DFT results

DFT-PBEsol predicts that Lu<sub>2</sub>PN<sub>2</sub> (I4/mmm) has a heat of formation of -0.76 eV/atom.

rVV10 gives Cr<sub>2</sub>Ru<sub>5</sub>Rh<sub>5</sub> (P4mm) (P4mm ordering, 62% unlike pairs) (remark: doubtful: it includes the strain energy of another functional's geometry) a heat of formation of 0.07 eV/atom.